GaAl3N3As in Cm
functional: rVV10
N(E) within ~0.2 eV of E_F: 0.085 states/eV per atom

Ba2AuAl7 in P-4m2
functional: r2SCAN
N(E) within ~0.2 eV of E_F: 0.348 states/eV per atom